Calculated properties

crystal & symmetry & method & formation energy per atom [eV/atom] \\
\hline
Ni8RhSe8 (nickel rhodium selenide) & Fm-3m & DFT (r2SCAN) & -0.34 \\